Simulation summary

| Compound | Space group | System | Method | Result |
|---|---|---|---|---|
| α-TiCu4 | - | - | BLYP | density of states within about 0.2 eV of the Fermi level 0.513 states/eV per atom |
| Ni5GaP | P4/mmm | +1.6% biaxial strain in the (100) plane | SCAN+rVV10 | density of states within about 0.2 eV of the Fermi level 0.182 states/eV per atom |
| IrPd2 | I4/mmm | - | mBEEF | density of states within about 0.2 eV of the Fermi level 1.559 states/eV per atom; mean Fermi velocity 3.519 10⁵ m/s |
| IrAl2 | Fm-3m | +2% strain along the [111] axis, no transverse cell relaxation | hybrid DFT (HSE06) | density of states within about 0.2 eV of the Fermi level 0.360 states/eV per atom; mean Fermi velocity 10.04 10⁵ m/s |